Computed values

Within BEEF-vdW, the (001) surface of GdBiO4 (space group P21/c) (11.6 Å film) is found to have a largest local magnetic moment (spin contribution) of 6.757 μ_B.

Within MACE-MPA-0 (machine-learned potential), BaSnNb2O8 (space group C2/m) is found to have a V/N of 18.1 Å3/atom.

Within DFT-PBEsol, a thin film exposing the (110) face of Hf2Pt3Pd (thickness ~7 Å, Au replacing the outermost Pd atoms) is found to have a WF of 4.58 eV.

Within mBEEF, SrAgVTe3 (space group P2_1/m) is found to have a density of states N(E) averaged over approximately E_F ± 0.4 eV of 0.503 states/eV per atom, a spin polarization around the Fermi energy of 72.89 % and a largest local magnetic moment (spin contribution) of 2.378 μ_B.

Within DFT-r2SCAN, In-site Cd (Cd_In) (next to 1 As and 3 Sb) in InAlAsSb (space group R3m) (site fraction 1/8) (remark: doubtful: the moment doesn't fit the electron count, so bands are partly filled on this k-mesh) is found to have a total spin moment per cell of 0.564 μ_B and a largest local magnetic moment (spin contribution) of 0.068 μ_B.

Within DFT-HSE06, Yb2OS2 (space group P21/c) (remark: 4f levels left out) is found to have a calculated E_g of 3.74 eV.

Within r2SCAN+SOC, a neutral B interstitial (B_i) in Y6BiSe5 (space group C2/m) (36-atom supercell) is found to have a density of states N(E) averaged over approximately E_F ± 0.4 eV of 0.409 states/eV per atom.

NaBaHgBi (space group F-43m) was studied in PET-MAD-S 1.6+D3(BJ) (machine-learned potential), where its bulk modulus B equals 25 GPa.